| crystal | space group | functional | remark | highest-frequency Γ mode without LO–TO splitting [cm-1] |
|---|---|---|---|---|
| LuCoAl₄ | Cmcm, no. 63 | PET-OMat-S (machine-learned potential) | without LO-TO splitting | 411 |
| Ag₂Ge₃ | P6₃/mmc, no. 194 | DFT (PBEsol) | without LO-TO splitting | 184 |